First-principles data

Compound; Space group; Case; Theory; Remark; Result; experiment
gaseous ZnEt(NCO); -; name: ethyl(isocyanato)zinc; ωB97M-V without VV10//ωB97X-D3(BJ); not checked against measurements; orientationally averaged static electronic polarizability 10.5 Å3; -
gas-phase dissociative electron attachment e⁻ + InMe2(OtBu) → InMe2 + OtBu⁻; -; -; ωB97M-V//ωB97X-D3(BJ); not checked against measurements; thermodynamic energy threshold E_thr at 0 K 1.71 eV; -
hydrogen-covered Si(001)-(2×1) surface, apart from the reaction site, with one germanium atom in the nearest equivalent top-layer site that has no bond to the reaction site; -; reaction SiH2Cl2(g) → SiH2Cl* + Cl* (dissociative adsorption) at the two atoms of one dimer (bare Si and bare Si), 2.36 nm² simulation cell; HSE06-D3(BJ)//r2SCAN+rVV10 with a CCSD(T) cluster correction; r2SCAN+rVV10 missed its lab check on barriers; "Ea from the adsorbed state 0.12 eV; apparent activation energy (TS relative to the separated reactants) -0.28 eV; reverse reaction barrier 2.07 eV; overall reaction barrier, maximum energy rise from any state to a subsequent state 0.12 eV"; -
hydrogen interstitial defect in amorphous In-Ga-Zn oxide of metal composition In:Ga:Zn = 1:4:1; -; simulation cell of 174 atoms, sample ID 4; HSE06 (relaxed in HSE06) + transition-state theory with r2SCAN prefactors; "a learned potential made the glass; the activation energy is too high, to judge by measurements"; "diffusion activation energy of the defect (charge state +1, 100–400 °C) 1.57 eV; Arrhenius pre-exponential of the diffusivity as log10(D0 in cm²/s), q = +1, T = 100–400 °C -1.7"; -
Al3Os2; #139; osmium monovacancy (V_Os); DFT-PBEsol; "the same calculation in r2SCAN missed its lab check on diffusion in compounds; a lower path may exist; uses lower magnetic states in which it wasn't relaxed"; "activation energy for migration within the ab plane 2.35 eV; Q⊥c (formation plus migration), stoichiometric crystal at 300 °C 4.20 eV"; -
bcc Rb; -; -; DFT-PBEsol; -; unit-cell edge length a 5.569 Å; a = 5.7 Å (bcc)
gas-phase electron-impact dissociative ionization GeO(OH)2 + e⁻ → OH⁺ + GeO(OH) + 2e⁻; -; -; ωB97M-V//ωB97X-D3(BJ); not checked against measurements; thermodynamic energy threshold E_thr at 0 K 16.79 eV; -
InGaZnO4 (amorphous); -; "In atom (neighbours O at 2.10, 2.11, 2.12, 2.19 and 2.43 Å; nearest metal Ga at 3.33 Å; 2.53 Å from the defect) at an O vacancy (charge +1; the missing O was bonded to 3 In and 1 Ga; nearest metals In at 2.1 Å, In at 2.3 Å, Ga at 2.3 Å, In at 2.5 Å and Ga at 3.4 Å)"; LAK on r2SCAN geometries; "a learned potential made the glass; it may ionize in a larger cell; this form is never the stable one in HSE06"; "local s spin magnetization inside the PAW sphere 0.021 electrons; atomic p spin population (PAW sphere) -0.001 electrons; d-orbital spin population in the atom's PAW sphere 0.000 electrons"; -